DFT results

Within DFT (r2SCAN), ordered Al0.5Ga1.5SiO5 (Cm, no. 8) is found to have a mean electronic relative permittivity of 3.321 and a long-wavelength refractive index (mean over directions) of 1.822. Within PBEsol+DMFT, a (0001) surface slab of Sn3Ni2 (~12 Å thick, outermost Sn replaced by Ge) is found to have a largest lasting moment of a d shell in the paramagnet of 0.050 μB, a largest instantaneous moment of a d shell of 0.990 μB and a mass enhancement of the quasiparticles of 1.170. A (100)-oriented surface of Zn2Rh2Ba (I4/mmm, no. 139) (6.7 Å thick) was studied in vdW-DF3-opt2, where its density of states within about 0.2 eV of the Fermi level equals 0.736 states/eV per atom. Within TM, a (001)-oriented surface of Gd2S3 (Pnma, no. 62) (7.5 Å thick) is found to have a net moment of 2.80 μB/atom. A 2D form of AgP2VS6 (P2/c, no. 13) (2-layer) was studied in HSE06+D3(BJ) (remark: not the ground state; doubtful), where its calculated band gap equals 1.54 eV. Sc3ZnO (Pm-3m) was studied in hybrid DFT (HSE06), where its volume equals 16.5 Å³/atom. K3HSe2O8 (C2/m) was studied in DFT (r2SCAN), where its mean electron mass equals 0.59 m_e. Within DFT (r2SCAN), GaPtSr (P-6m2, no. 187) is found to have a density of states within about 0.2 eV of the Fermi level of 0.557 states/eV per atom and a mean Fermi velocity of 6.090 10⁵ m/s. Within DFT-PBEsol, Y8GeP3Te4 (R-3m, no. 166) is found to have a density of states within about 0.4 eV of the Fermi level of 0.318 states/eV per atom. Within HSE03+SOC, a (010)-oriented surface of Tl5F3Br2 (C2/m, no. 12) (6.4 Å thick) is found to have an ionization energy of 5.76 eV. A (001)-oriented surface of Sn2Pd13 (P-1, no. 2) (15.4 Å thick) was studied in HSEsol (remark: doubtful: it includes the strain energy of another functional's geometry), where its surface energy equals 1.77 J/m2. Within r2SCAN+rVV10, a (010)-oriented surface of AlIn2NiIr2Ti3 (Amm2, no. 38) (19.0 Å thick) is found to have a density of states within about 0.2 eV of the Fermi level of 0.557 states/eV per atom.